First-principles data

Task: estimate the MEAM (force field) result for MnFeCo (space group P3m1).
Answer: G_VRH 55.69 GPa, Young's modulus E in the Hill approximation 151.1 GPa, C11 264.7 GPa, C12 132.8 GPa, C13 122.3 GPa and C33 293.5 GPa

Q: What does PET-OMat-S (machine-learned potential) give for Hg3S2Se (space group P31m)?
A: The G_VRH is 15.10 GPa, the Young's modulus E in the Hill approximation is 40.79 GPa, the C11 is 65.70 GPa, the C12 is 37.77 GPa, the C13 is 31.09 GPa and the C33 is 78.34 GPa.

Task: estimate the EAM (force field) result for tetragonal WMoCuAl5 (space group P4/mmm, tetragonal).
Answer: G_VRH 29.24 GPa, Young's modulus E in the Hill approximation 79.27 GPa, C11 117.0 GPa, C12 98.27 GPa, C13 74.86 GPa and C33 103.3 GPa

Task: estimate the PBE result for rhombohedral InAlO3 (space group R32, rhombohedral).
Answer: G_VRH 84.42 GPa, Young's modulus E in the Hill approximation 220.1 GPa, C11 331.1 GPa, C12 157.4 GPa and C13 108.8 GPa

Q: What does PET-OMat-S (machine-learned potential) give for monoclinic Ta2MoGeSi5 (space group Cm, monoclinic)?
A: The G_VRH is 129.7 GPa and the Young's modulus E in the Hill approximation is 312.6 GPa.

Task: estimate the PET-OMat-S (machine-learned potential) result for rhombohedral Nb4CrCN4 (space group R3m, rhombohedral).
Answer: G_VRH 118.5 GPa, Young's modulus E in the Hill approximation 305.1 GPa, C11 384.0 GPa, C12 129.2 GPa, C13 191.4 GPa and C33 371.3 GPa

Q: What does MACE-MPA-0+D3(BJ) (machine-learned potential) give for tetragonal ZrSiTe (space group P4/nmm, tetragonal)?
A: The G_VRH is 76.16 GPa, the Young's modulus E in the Hill approximation is 184.5 GPa, the C11 is 236.6 GPa, the C12 is 77.75 GPa, the C13 is 68.26 GPa and the C33 is 117.0 GPa.

Task: estimate the PBEsol result for HgZn5SeTe5 (space group P3m1).
Answer: G_VRH 18.16 GPa, Young's modulus E in the Hill approximation 48.54 GPa, C11 76.48 GPa, C12 38.15 GPa, C13 29.60 GPa and C33 97.57 GPa